First-principles data

Compound; Symmetry; System; Functional; Remark; Direction-averaged residual resistivity per atomic percent in the dilute limit [μΩ cm per at.%]; a-axis residual resistivity per atomic percent in the dilute limit [μΩ cm per at.%]; Specific residual resistivity along the b axis (dilute limit) [μΩ cm per at.%]; c-axis residual resistivity per atomic percent in the dilute limit [μΩ cm per at.%]
TiSi2; Cmcm; off-center H on the Si site, Wyckoff 4c site of Si, shortest interatomic distance 2.51 Å (to Si); r2SCAN + defect scattering theory; not checked against measurements; 32.6; 12.0; 71.2; 14.7